Calculated properties

Compound, Space group, Theory, Result
Zr2FeGe2, C2/m, r2SCAN, crystallographic density D_x 7.37 g/cm3; ΔE vs. competing phases 37 meV/atom; cohesion energy 5.44 eV/atom; density of states at the Fermi level 0.41 per eV per atom
Pt7Ag4, R-3m, r2SCAN, magnetic moment per atom 0.00 μB per atom
Fe3Co4Ge2, P-3m1, r2SCAN, shear modulus μ 103 GPa; Young modulus 264 GPa
Mg2ZnSeS2, Cmc21, r2SCAN+rVV10, volume per atom 22.5 A^3/atom